compound  space group  system  functional  remark  result
Cu2ScGaO4  P-3m1  V_O defect, Wyckoff 2d, x = 1/3, y = 2/3, z = 0.42  r2SCAN with HSE06 band edges  further charges may be stable  luminescence band width at 300 K for capture of an electron by the defect with charge +1 0.43 eV
KBi4F13  I-4  F_i defect  r2SCAN with HSE06 band edges  -  luminescence band width at 300 K for capture of an electron by the defect with charge 0 0.90 eV